Calculated properties

Sr2ZnCdC4N8 (space group Amm2) was studied in GGA-PBEsol (remark: doubtful: the cell and its end members may not have kept one structure), where its E_mix (ref. SrZnC2N4 and SrCdC2N4, both Cmcm) equals 8.286 meV per atom.